rhombohedral lithium lead triiodide (R-3, rhombohedral) was studied in G0W0 with spin-orbit coupling, where its calculated band gap equals 3.41 eV.
Ta on Hf's site in HfZrO4 (P-1) was studied in the study of a defect in HSE06 (with r2SCAN's lattice and size correction), where its E_C − E_D (HSE06) equals 0.92 eV, its acceptor transition level of the defect above the valence band maximum (HSE06) equals 5.01 eV and its ionisation energy of the defect's deepest level with respect to the nearer band edge (HSE06) equals 0.92 eV.
Within r²SCAN, a (110)-oriented tetragonal LiPdBi surface (I4mm, tetragonal) is found to have a surface energy γ of 0.39 J/m2.
Within r2SCAN+rVV10, rhombohedral Bi8Te3 (R-3m, rhombohedral) is found to have a ρ_calc of 8.81 g/cm3, a ΔE vs. competing phases of 6 meV per atom, an E_coh per atom of 2.63 eV/atom and a density of states at the Fermi level of 0.06 per eV per atom.
cubic gadolinium monobismuthide (Fm-3m, cubic) was studied in r²SCAN, where its calculated band gap equals 0.00 eV.
Within r²SCAN, a (001)-oriented orthorhombic Tm4Ni3Ga surface (Pmm2, orthorhombic) (remark: on the first side of (001), with the saddle 0.26 eV below the gas) is found to have a r2SCAN E_act for surface dissociation of NH3 (gas-phase initial state) of 0.00 eV.
Within r2SCAN+rVV10, orthorhombic MgZnSeS (Pna21, orthorhombic) is found to have a shear modulus of 23 GPa and an E of 63 GPa.
rhombohedral gallium sesquiselenide (R-3m, rhombohedral) was studied in HSE, where its calculated band gap equals 0.12 eV. As measured, Ga2Se3 (β, Cc) has a band gap of 1.96 eV (300 K, indirect, electroabsorption).
Within r²SCAN, a (100)-oriented monoclinic Cu2CdGeTe2Se2 surface (C2, monoclinic) (remark: may be polar) is found to have a surface energy γ of 0.63 J/m2.
orthorhombic Sc2Se2S (Fddd, orthorhombic) was studied in G0W0@r2SCAN (with r2SCAN's spin-orbit coupling added), where its calculated direct bandgap E_g,dir (G0W0 with SOC) equals 1.95 eV and its calculated G0W0+SOC direct–fundamental gap difference equals 0.03 eV.
Within HSE, trigonal CdSb4Se7 (P-3m1, trigonal) is found to have a calculated min. direct gap of 0.43 eV and a calculated band gap including spin-orbit coupling of 0.31 eV.
Within GGA-PBEsol, rhombohedral HfNi6Si4 (R-3m, rhombohedral) is found to have a ρ_calc of 8.30 g/cm3, a ΔE vs. competing phases of 89 meV per atom and a density of states at the Fermi level of 0.80 per eV per atom.
tetragonal Cu2GeSe4 (I-42m, tetragonal) was studied in r²SCAN, where its net magnetization equals 0.00 μB per atom.
orthorhombic ScRh2Sn2 (Pmmn, orthorhombic) was studied in r²SCAN, where its shear modulus equals 57 GPa and its E equals 150 GPa.
Within r2SCAN+U, a neutral vanadium vacancy (Vac_V) in triclinic copper(II) metavanadate (P-1, triclinic) (V-rich) is found to have a defect formation enthalpy ΔH_f of 10.60 eV.
orthorhombic Co7Ni3 (Amm2, orthorhombic) was studied in r²SCAN, where its shear modulus equals 105 GPa and its E equals 273 GPa.
Within r²SCAN, a (100)-oriented orthorhombic Ag2ZnAl surface (Pmm2, orthorhombic) is found to have a work function Φ of 4.24 eV.
Within r²SCAN, a (111)-oriented tetragonal Fe3Co7 surface (P4/mmm, tetragonal) is found to have a surface energy γ of 2.74 J/m2.
Within GGA-PBEsol, monoclinic Mg3Ti9O20 (Cm, monoclinic) is found to have a formation energy of -3.07 eV/atom.
Within r²SCAN, monoclinic Lu12OsTa3O28 (C2, monoclinic) is found to have a formation energy of -3.50 eV/atom.
The (11-20) surface of PtSeS (P3m1) was studied in RPBE, where its oxygen adsorption energy calculated with the RPBE functional equals 1.33 eV.
Within r2SCAN+rVV10, hexagonal Hf3Sn (P63/mmc, hexagonal) is found to have a ρ_calc of 12.80 g/cm3, a ΔE vs. competing phases of 31 meV per atom, an E_coh per atom of 6.16 eV/atom and a density of states at the Fermi level of 0.67 per eV per atom.
Within the study of a defect in HSE06 (with r2SCAN's lattice and size correction), Sb at the Mg position (Sb_Mg) in monoclinic MgZn2Se3 (Cc, monoclinic) is found to have an E_C − E_D (HSE06) of 0.72 eV, an acceptor transition level of the defect above the valence band maximum (HSE06) of 2.55 eV and an ionisation energy of the defect's deepest level with respect to the nearer band edge (HSE06) of 0.72 eV.
The (01-12) surface of PdAu (R-3m) was studied in PET-MAD, on structures that it relaxed and DFT didn't (remark: on (01−12), next to Pd), where its activation energy for dissociative chemisorption of CH4(g) (ML potential energies and geometries) equals 0.61 eV, its activation energy for CH4* dissociation (ML potential energies and geometries) equals 0.87 eV and its E_TS for CH4 dissociation (relaxed and evaluated with an ML potential) equals 0.61 eV.